Computed values

A surface Mg atom (bonded to 6 O; 1.1 Å below the surface's top heavy atom; one of 12 alike) of MgO with a hydroxylated (111) face carrying bridging OH at an areal density of 13.1 nm⁻² was studied in PBEsol ΔSCF on r²SCAN+rVV10 geometries (remark: its calibration, in a metal, may not carry over), where its magnesium 2p3/2 ionisation energy referred to the vacuum level and calibrated against one measured line equals 51.48 eV.